First-principles data

We ran r²SCAN+rVV10 on MoCu4Ni3 in Pmm2 and found that its theoretical energy band gap is 0.00 eV.

When ordered Na0.5Li0.5S in I-4m2 is calculated with PBEsol (remark: doubtful), the harmonic mean of the directional hole effective masses is 0.908 m_0.

When a (010)-oriented surface of HfTiSiGe in P21/m (film 7.4 angstroms in thickness) is calculated with r²SCAN, the surface energy per unit area is 1.75 J/m2.

When Cs incorporated on the Rb sublattice in RbLiTe in P4/nmm (1/16 substitution) is calculated with PBEsol, the energy of substitution is -0.02 eV.